LaAgSeSO8 [P3m1]
functional: TM
remark: doubtful: it includes the strain energy of another functional's geometry
enthalpy of formation: -1.5 eV/atom

Ta8Si [I4/mmm]
functional: PET-OMat-S (machine-learned potential)
enthalpy of formation: -0.1 eV/atom

BaAu2P2 [I4/mmm]
functional: SOGGA
density of states within about 0.2 eV of the Fermi energy: 0.236 states/eV per atom

CeCo2Ga2 [I4/mmm]
functional: GGA-PBEsol
remark: doubtful
density of states within about 0.2 eV of the Fermi energy: 1.388 states/eV per atom